Calculated properties

crystal, space group, theory, theoretical min. direct gap [eV], theoretical SOC-corrected band gap [eV]
LiBiMnCl6, "P-31c, #163", r²SCAN+U+rVV10, 3.98, 3.01